1. P-for-Al substitution at the Al3Sc(111)‖3C-SiC(111) (Si-terminated) coincidence interface, A = 1.16 nm² per solute, coincidence lattice of 4:13 surface meshes, azimuthal rotation 13.9°, SiC strained by 4.1% and 4.1%: r²SCAN (remark: not checked against measurements; an idealized interface, with no sites tried inside the SiC; the conductor would break within itself first) surface segregation energy of a substitutional solute from bulk Al3Sc onto the Al3Sc fracture surface (< 0 when bound) -1.24 eV
2. Ru substituting for Sc at the coincidence interface of Al3Sc(111) with N-terminated wurtzite AlN(000-1), one solute atom per 1.16 nm², matched at 4:13 surface cells, rotated by 13.9°, AlN strained by 3.2% and 3.2%: r²SCAN (remark: not checked against measurements; an idealized interface, with no sites tried inside the AlN; the fracture surfaces are metastable; the conductor would break within itself first; includes a transfer of charge that parted faces wouldn't have) energy of segregation to the AlN free surface created by fracture, from a substitutional site in bulk Al3Sc (negative if exothermic) 0.76 eV